hybrid DFT (HSE06) predicts that Ga_Pd (site 2 of 2) in Na2Pd3O4 (space group Immm, #71) (1 out of 12) (remark: doubtful) has a total spin magnetic moment of the cell of 0.500 Bohr magnetons and a largest single-site spin moment (m_max) of 0.348 Bohr magnetons.
hybrid DFT (HSE06) gives neutral V_In (next to 1 N) in In3GaN2As2 (space group Cm, #8) (48-atom supercell) (remark: doubtful) a total spin magnetic moment of the cell of 0.250 Bohr magnetons and a largest single-site spin moment (m_max) of 0.112 Bohr magnetons.
BLYP+D3 predicts that S_Cl (12-fold site) in Ba2SrCl6 (space group P-62m, #189) (5.56% S-doped) has a total spin magnetic moment of the cell of 1 Bohr magnetons and a largest single-site spin moment (m_max) of 0.747 Bohr magnetons.
hybrid DFT (HSE06) predicts that Cs_Fr in FrVTe2 (space group C2/c, #15) (25% Cs-doped) has a total spin magnetic moment of the cell of 8 Bohr magnetons and a largest single-site spin moment (m_max) of 2.157 Bohr magnetons.